Computed values

formula & space group & system & method & result \\
\hline
Be$_{2}$GeO$_{4}$ & I$\bar{4}$, No. 82 & temperature: 300 & r²SCAN & lattice thermal conductivity in its best direction at 300 K by the Boltzmann equation in r2SCAN 59.06 W/(m K); mean lattice thermal conductivity with one isotope of each element at 300 K by the Boltzmann equation in r2SCAN 62.25 W/(m K); share of the heat-carrying phonons' scattering that is by four-phonon collisions at 300 K by the Boltzmann equation in r2SCAN 1.0 %; free path beyond which half of the heat is carried at 300 K by the Boltzmann equation in r2SCAN 218.8 nm; lattice thermal conductivity along a at 300 K by the Boltzmann equation in r2SCAN 59.06 W/(m K); lattice thermal conductivity along b at 300 K by the Boltzmann equation in r2SCAN 59.06 W/(m K) \\
CsGaSnTe4 & P4/n & temperature: 300 & r2SCAN+rVV10 & lattice thermal conductivity in its best direction at 300 K by the Boltzmann equation in r2SCAN 1.09 W/(m K); mean lattice thermal conductivity with one isotope of each element at 300 K by the Boltzmann equation in r2SCAN 0.64 W/(m K); share of the heat-carrying phonons' scattering that is by four-phonon collisions at 300 K by the Boltzmann equation in r2SCAN 16.9 %; free path beyond which half of the heat is carried at 300 K by the Boltzmann equation in r2SCAN 5.0 nm; lattice thermal conductivity along a at 300 K by the Boltzmann equation in r2SCAN 0.40 W/(m K); lattice thermal conductivity along b at 300 K by the Boltzmann equation in r2SCAN 0.40 W/(m K) \\
ordered Ge$_{0.5}$Si$_{0.5}$O$_{2}$ & Cmmm, No. 65 & temperature: 300 & r2SCAN+rVV10 & lattice thermal conductivity in its best direction at 300 K by the Boltzmann equation in r2SCAN 71.96 W/(m K); mean lattice thermal conductivity with one isotope of each element at 300 K by the Boltzmann equation in r2SCAN 57.98 W/(m K); share of the heat-carrying phonons' scattering that is by four-phonon collisions at 300 K by the Boltzmann equation in r2SCAN 2.0 %; free path beyond which half of the heat is carried at 300 K by the Boltzmann equation in r2SCAN 67.8 nm; lattice thermal conductivity along a at 300 K by the Boltzmann equation in r2SCAN 42.93 W/(m K); lattice thermal conductivity along b at 300 K by the Boltzmann equation in r2SCAN 50.85 W/(m K) \\
ordered Sn$_{0.1}$Ge$_{0.5}$Si$_{0.4}$ & P2$_{1}$, No. 4 & - & r²SCAN & lattice thermal conductivity in its best direction at 300 K by the Boltzmann equation in r2SCAN 37.77 W/(m K) \\
BiTa3Se6 & P63/mcm & temperature: 300 & r²SCAN & lattice thermal conductivity in its best direction at 300 K by the Boltzmann equation in r2SCAN 4.75 W/(m K); mean lattice thermal conductivity with one isotope of each element at 300 K by the Boltzmann equation in r2SCAN 3.75 W/(m K); share of the heat-carrying phonons' scattering that is by four-phonon collisions at 300 K by the Boltzmann equation in r2SCAN 7.0 %; free path beyond which half of the heat is carried at 300 K by the Boltzmann equation in r2SCAN 49.0 nm; lattice thermal conductivity along a at 300 K by the Boltzmann equation in r2SCAN 4.75 W/(m K); lattice thermal conductivity along b at 300 K by the Boltzmann equation in r2SCAN 4.75 W/(m K) \\
Ba$_{4}$Zr$_{3}$O$_{10}$ & I4/mmm, No. 139 & - & r²SCAN & lattice thermal conductivity in its best direction at 300 K by the Boltzmann equation in r2SCAN 3.54 W/(m K) \\
LiNbO$_{2}$ & P6$_{3}$/mmc, No. 194 & temperature: 300 & r²SCAN & lattice thermal conductivity in its best direction at 300 K by the Boltzmann equation in r2SCAN 27.58 W/(m K); mean lattice thermal conductivity with one isotope of each element at 300 K by the Boltzmann equation in r2SCAN 20.42 W/(m K); share of the heat-carrying phonons' scattering that is by four-phonon collisions at 300 K by the Boltzmann equation in r2SCAN 16.0 %; free path beyond which half of the heat is carried at 300 K by the Boltzmann equation in r2SCAN 22.2 nm; lattice thermal conductivity along a at 300 K by the Boltzmann equation in r2SCAN 27.58 W/(m K); lattice thermal conductivity along b at 300 K by the Boltzmann equation in r2SCAN 27.58 W/(m K) \\
LiBe$_{2}$GaSe$_{4}$ & Pc, No. 7 & - & r2SCAN+rVV10 & lattice thermal conductivity in its best direction at 300 K by the Boltzmann equation in r2SCAN 15.51 W/(m K) \\